With r2SCAN+rVV10//PBE0-D3(BJ), we obtain for the gas-phase reaction RuOF2 → RuOF + F (remark: not checked against measurements; a ground state's spin is unsure) a ΔH_298K of reaction of 449.4 kJ mol⁻¹.
With r2SCAN-D4//ωB97X-D3(BJ), we obtain for the gas-phase ligand exchange Ga(CH3)3 + SiH2Cl2 → GaH(CH3)2 + SiHCl2CH3 (remark: not checked against measurements) a 298 K reaction enthalpy of -28.2 kJ mol⁻¹.
Calculations on the gas-phase reaction MoOCl4 + HF → MoOFCl3 + HCl with CCSD(T)//PBE0-D3(BJ) (remark: not checked against measurements) yield a ΔH_298K for the reaction of -4.9 kJ mol⁻¹.
Calculations on the gas-phase protolysis Al(N(CH3)2)3 + CH3OH → Al(N(CH3)2)2(CH3O) + HN(CH3)2 with r2SCAN-D4//ωB97X-D3(BJ) yield a 298 K reaction enthalpy of -49.2 kJ mol⁻¹.